| crystal | space group | system | functional | remark | ΔE$_{f}$ [eV] |
|---|---|---|---|---|---|
| In$_{8}$Te$_{2}$Se$_{3}$S$_{3}$ | Pm, monoclinic | neutral vacant In site (site 4 of 8), pure-element reservoirs, 32-atom supercell | r2SCAN+D3(BJ) | - | 2.50 |
| In2SiO5 | P-1 | neutral O vacancy (site 9 of 10), 32-atom cell, from the pure elements | DFT (PBEsol) | - | 5.02 |
| GaS | C2/m | neutral S vacancy (site 3 of 3), 36-atom cell, S-rich | r2SCAN+D4 | - | 3.15 |
| In$_{3}$As$_{2}$Sb | Pmm2, orthorhombic | neutral antisite Sb on the In sublattice (site 3 of 4), pure-element reservoirs, 24-atom supercell | rev-vdW-DF2 | doubtful: it includes the strain energy of another functional's geometry | 1.45 |